Within HSE06 (relaxed in HSE06), hydrogen interstitial (H_i) in low-density amorphous InGaZnO4, density 5.53 g/cc (remark: a learned potential made the glass; not checked against measurements; the RPA puts such levels lower in energy; some of its traps are shallow in r2SCAN, and may ionise in a larger cell) is found to have a σ of ε(+1/-1) over sites of 0.19 eV and a σ[ε(+1/-1)] over sites, any downhill hops included for each charge state of 0.21 eV.